Computed values

When BaSrBiSbO6 [R3] is calculated with DFT (r2SCAN), the E<sub>form</sub> is -2.22 eV per atom. We ran DFT (r2SCAN) on Zr<sub>5</sub>Ga [#123] and found that its bare intraband plasma frequency ħω_p is 4.25 eV, its minimum unscreened ħω_p over polarizations is 3.19 eV, its lowest plasmon energy ħω_pl is 16.48 eV, its −ε<sub>1</sub>/ε<sub>2</sub> at 633 nm is 0.25, its solar absorptance α<sub>s</sub> (opaque) is 38 % and its VLT (10 nm film) is 23 %. When La<sub>3</sub>MgSn<sub>12</sub> [#123] is calculated with DFT (r2SCAN), the volume-specific absorption cross-section σ<sub>abs</sub>/V of a small sphere in H₂O (400–700 nm) is 12 μm²/μm³ and the volume-specific absorption cross-section σ<sub>abs</sub>/V of a small sphere in H₂O (700–1350 nm) is 2.1 μm²/μm³. We ran r2SCAN+U shifted to the HSE06 gap on RbTl2WF6 [C2/m] and found that its calculated excess of the optical onset over the energy gap is 1.37 eV, its direct absorption edge (α = 10 μm⁻¹) is 5.08 eV, its coefficient of direct absorption for 589 nm light is 0.081 per μm and its maximum theoretical PV efficiency for a 0.5-micrometer-thick absorber (direct absorption only) is 5.1 %. We ran DFT (r2SCAN) on the 119Sn Mössbauer spectrum of TaRh9Sn2 [P4/mmm] and found that its Sn Mössbauer shift δ (w.r.t. CaSnO<sub>3</sub> or SnO<sub>2</sub>) is 1.43 mm/s, its quadrupolar splitting for Sn is -0.11 mm/s, its main component V<sub>zz</sub> of the EFG tensor at Sn is 1.33 ×10²¹ V/m² and its η<sub>Q</sub>(Sn) is 0.00. We ran r2SCAN+rVV10 on La6Ge2BiTe3 [C2/m] and found that its centroid of the occupied Te 5s PDOS (E<sub>F</sub> = 0) is -11.73 eV, its tellurium 5p occupation number per atom is 4.5 and its centroid of the occupied Te 5p PDOS (E<sub>F</sub> = 0) is -3.49 eV. When Y<sub>2</sub>Co<sub>2</sub>IrB<sub>6</sub> [#65] is calculated with DFT (r2SCAN), the first-neighbor distance r(B–B) is 1.73 Å, the shortest Co–B bond length is 2.15 Å, the shortest Ir–B bond length is 2.26 Å and the shortest Y–B bond length is 2.73 Å. When Bi<sub>4</sub>GeS<sub>7</sub> [#8] is calculated with r2SCAN + spin-orbit coupling, the valence-band spin splitting is 40 meV, the spin-orbit-induced spin splitting in the conduction band is 130 meV and the conduction band spin splitting parameter α<sub>c</sub> is 0.84 eV Å. We ran r2SCAN+rVV10 shifted to the HSE06 gap on K<sub>6</sub>CdTe<sub>4</sub> [#186] and found that its calculated excess of the optical onset over the energy gap is 0.14 eV, its direct absorption edge (α = 10 μm⁻¹) is 3.55 eV, its coefficient of direct absorption for 589 nm light is 0.00 per μm and its maximum theoretical PV efficiency for a 0.5-micrometer-thick absorber (direct absorption only) is 12.0 %. When GaSn<sub>2</sub> [#166] is calculated with DFT (r2SCAN), the average volume per atom is 24.3 Å3/atom. When K<sub>3</sub>Fe<sub>2</sub>O<sub>4</sub> [#43] is calculated with r2SCAN+U, the elastic shear modulus is 32.9 GPa, the Young modulus is 84.9 GPa, the Poisson coefficient is 0.29, the D<sub>calc</sub> is 3.39 g/cm^3, the hydrostatic bulk modulus is 66.9 GPa and the Ranganathan–Ostoja-Starzewski anisotropy index is 0.05. We ran DFT (r2SCAN) on SrNiPd2Ga4 [R-3m] and found that its volume-specific absorption cross-section σ<sub>abs</sub>/V of a small sphere in H₂O (400–700 nm) is 24 μm²/μm³ and its volume-specific absorption cross-section σ<sub>abs</sub>/V of a small sphere in H₂O (700–1350 nm) is 5.6 μm²/μm³.